rhombohedral HgIn2Se3S in R-3m, #166 by r2SCAN+rVV10 => B0 65 GPa
triclinic SrV6O15 (strontium vanadium oxide) in P1, #1 by r2SCAN+U => B0 93 GPa
orthorhombic Mn4AlB5 (manganese aluminum boride) in Cmcm, #63 by r²SCAN => B0 196 GPa
orthorhombic Ta4W5Re3C8N4 in Imm2, #44 by r²SCAN => B0 395 GPa
tetragonal LaRuPtSi2 (lanthanum ruthenium platinum silicide) in P4/nmm, #129 by r²SCAN => B0 150 GPa
monoclinic RbPbBiF6 (rubidium lead bismuth fluoride) in Cm, #8 by r2SCAN+U => B0 53 GPa
monoclinic Nd2Sc2SnSiO in C2/m, #12 by r²SCAN => B0 86 GPa
KYSe2 in R-3m by r2SCAN+rVV10 => B0 42 GPa